Simulation summary

We ran TASK on r2SCAN+rVV10 geometries on 2H-MoS2 (P63/mmc) with Se on 1% of the S sites (3.7×10²⁰ cm⁻³) (bulk layered crystal, periodic array of neutral dopants, at the undoped r2SCAN+rVV10 lattice, no spin-orbit coupling) (remark: not checked against measurements) and found that its doped-to-undoped conduction band velocity ratio at the filling level for one electron per dopant, corrected for supercell band folding is 1.01, its conduction-band unfolding weight at the nominal Fermi energy for one electron per impurity is 100 %, its contribution of selenium orbitals to the conduction band at the hypothetical Fermi surface for one electron per dopant is 0.4 % and its replaced-atom character of the undoped conduction band at the energy corresponding to a filling of one electron per dopant is 0.3 %.
We ran RPBE on a Si dangling bond (backed by two Si and one O) near the interface of HfSiO4 on Si(001) (0.7 Å into the Si from interface 1, the upper (001) face of Si against HfSiO4, total charge 0, reaction: Si-H + H′2 → Si-H′ + HH′) (remark: one path at one site in one model; the same calculation in HSE06 missed its lab check) and found that its E$_{IS}$ − [E(neutral passivated site) + E(H$_2$, gas)] is 0.52 eV and its transition-state energy relative to the isolated neutral passivated site and gas-phase H$_2$ is 2.54 eV.
We ran binary-encounter-Bethe (BEB) theory on G0W0 levels//ωB97X-D3(BJ) on gaseous Ta(SiCl3)Cl4 (name: tetrachloro(trichlorosilyl)tantalum) (remark: not checked against measurements) and found that its maximum total ionisation cross section by electron impact is 30.8 Å² and its electron energy at the peak of the ionisation cross section is 68 eV.
We ran LAK on r2SCAN geometries on a Ga atom (bonded to 4 O; 3.32 Å from the defect) at an O vacancy holding two H (charge +2; as one H on metal and a hydroxyl; the missing O was bonded to 3 Ga; nearest metals Ga at 1.8 Å, Ga at 2.3 Å, Ga at 2.7 Å, Ga at 3.0 Å and Ga at 3.0 Å) in a-InGaO (In:Ga = 1:2) (remark: such values missed their lab check; a learned potential made the glass) and found that its ⁷¹Ga quadrupolar coupling constant C_Q is -13.3 MHz.